Formula; Symmetry; System; Theory; Result
As2TeSe2; C2/m; F on Se's site, site 4i at 0.14 0 0.97; r2SCAN+rVV10 with HSE06 band edges; "transition level above valence band (+1/-1) 0.85 eV; transition level below conduction band (+1/-1) 0.15 eV"
C21H13BF2N2S; P-1, No. 2; -; r2SCAN+rVV10 shifted to the HSE06 gap; refractive index at 589 nm 3.25
hexagonal LaCl3; P6_3/m, No. 176; electrons; HSE06 with spin–orbit coupling; "highest power factor over relaxation time (300 K) 4.1 ×10¹⁰ W/(m K² s); highest power factor over relaxation time (600 K) 9.7 ×10¹⁰ W/(m K² s); highest power factor over relaxation time (900 K) 16 ×10¹⁰ W/(m K² s)"
NpNCl; R-3m, No. 166; -; r2SCAN+rVV10; magnetic moment 1.00 μB/atom